DFT results

With PET-OMat-S (machine-learned potential), we obtain for Pd₂CuIn in No. 156 a volume of 16.4 Å³ per atom.